Calculated properties

Compound  Space group  System  Method  Result
vanadium monoselenide (VSe)  -  film with its surfaces parallel to the (11-20) planes, thickness ≈ 7 Å, S substituted for the outermost Se  PBEsol  mean distance to the nearest neighbour 2.383 Å; height between the outermost atoms 6.686 Å; distance from a replaced site to the nearest atom of the rest of the film 2.350 Å
zinc(II) oxide (ZnO)  P4$_2$/mnm, tetragonal  (100) facet, 5.5 Å thick layer  r2SCAN  mean distance to the nearest neighbour 1.861 Å; distance between the film's outermost nuclei 3.016 Å; shortest distance between two atoms 1.848 Å
Nb2S3Te  Pmn21  sheet, 3 layers  PBE+D3(BJ)  mean distance to the nearest neighbour 2.513 Å; height between the outermost atoms 16.44 Å; mean spacing of the layers 6.399 Å
InBP$_2$(11-20)  R3m, rhombohedral  3.6 Å thick layer  PBEsol  mean distance to the nearest neighbour 2.036 Å; distance between the film's outermost nuclei 2.686 Å; shortest distance between two atoms 1.864 Å
rhombohedral GaVC2  R3m  (11-20) surface, 4.9 Å film  PBEsol  mean distance to the nearest neighbour 1.867 Å; distance between the film's outermost nuclei 3.340 Å; shortest distance between two atoms 1.775 Å
rock-salt TiN  Fm-3m  (001) surface, 4.2 Å film  PBEsol  mean distance to the nearest neighbour 2.032 Å; distance between the film's outermost nuclei 2.159 Å; shortest distance between two atoms 2.032 Å
rock-salt zirconium mononitride(110)  Fm-3m, cubic  9.6 Å thick layer  PBEsol  mean distance to the nearest neighbour 2.202 Å; distance between the film's outermost nuclei 7.895 Å; shortest distance between two atoms 2.159 Å
gamma titanium aluminide(110)  -  6.0 Å thick layer  PBE  mean distance to the nearest neighbour 2.793 Å; distance between the film's outermost nuclei 3.943 Å; shortest distance between two atoms 2.782 Å